Simulation summary

Calculations on tetragonal ThSiS in No. 129 with PBEsol, harmonic yield a lowest optical phonon at Γ (negative if imaginary) by PBEsol of -69 cm⁻¹, a highest phonon at Γ without the LO shift by PBEsol of 291 cm⁻¹, a lowest phonon among the waves that double the cell (negative if imaginary) by PBEsol of -68 cm⁻¹, a most imaginary phonon (negative, or 0 if there is none) by PBEsol of -69 cm⁻¹ and a top of the phonon spectrum by PBEsol of 304 cm⁻¹. With PBEsol, harmonic, we obtain for tetragonal Li4UO5 in No. 87 a lowest optical phonon at Γ (negative if imaginary) by PBEsol of 190 cm⁻¹, a highest phonon at Γ without the LO shift by PBEsol of 705 cm⁻¹, a lowest phonon among the waves that double the cell (negative if imaginary) by PBEsol of 76 cm⁻¹, a most imaginary phonon (negative, or 0 if there is none) by PBEsol of 0 cm⁻¹, a top of the phonon spectrum by PBEsol of 753 cm⁻¹ and a mean phonon frequency by PBEsol of 332 cm⁻¹. With PBEsol, harmonic, we obtain for orthorhombic RbLa2CuTeSe3 in No. 63 (element: Rb) a lowest optical phonon at Γ (negative if imaginary) by PBEsol of 31 cm⁻¹, a highest phonon at Γ without the LO shift by PBEsol of 206 cm⁻¹, a lowest phonon among the waves that double the cell (negative if imaginary) by PBEsol of 19 cm⁻¹, a most imaginary phonon (negative, or 0 if there is none) by PBEsol of 0 cm⁻¹, a top of the phonon spectrum by PBEsol of 217 cm⁻¹ and a mean phonon frequency by PBEsol of 109 cm⁻¹. Calculations on ScAlGe in Cmcm (element: Ge) with PBEsol, harmonic yield a lowest optical phonon at Γ (negative if imaginary) by PBEsol of 112 cm⁻¹, a highest phonon at Γ without the LO shift by PBEsol of 367 cm⁻¹, a lowest phonon among the waves that double the cell (negative if imaginary) by PBEsol of 78 cm⁻¹, a most imaginary phonon (negative, or 0 if there is none) by PBEsol of 0 cm⁻¹, a top of the phonon spectrum by PBEsol of 370 cm⁻¹ and a mean phonon frequency by PBEsol of 204 cm⁻¹.